Computed values

* zinc-blende GaP (space group F-43m), P on Ga's site, net spin 0 μB at charge 0 and 1 μB at charge -1: HISS (remark: such values missed their lab check) reorganization energy in charge state 0, from the optimized geometry of charge state -1 0.35 eV, Huang–Rhys factor on the q = 0 potential energy surface, starting from the q = -1 structure 13, effective phonon energy at charge 0, 0/-1 configuration coordinate 27 meV, reorganization energy in charge state -1, from the optimized geometry of charge state 0 0.30 eV, Huang–Rhys factor on the q = -1 potential energy surface, starting from the q = 0 structure 11, effective phonon energy at charge -1, 0/-1 configuration coordinate 26 meV
* zinc blende SiGe (space group F$\bar{4}$3m, cubic), P-for-Si substitution paired with a B-for-Ge substitution, an ordered alloy, charge 0, C3v symmetry, local vibrational mode: the 4th highest of 5, 2-fold degenerate, in a phonon gap: r2SCAN mode kinetic energy fraction on the defect P 0.14, fraction of the mode's kinetic energy on a Si atom 2.12 Å from the defect's B atom (largest fraction among 3 such atoms) 0.13, 2nd largest fractional contribution to the mode kinetic energy among the 3 Si neighbours 2.12 Å away from the B of the defect 0.13, 3rd largest fractional contribution to the mode kinetic energy among the 3 Si neighbors 2.12 Å away from the B of the defect 0.13, mode kinetic energy fraction on the defect B 0.12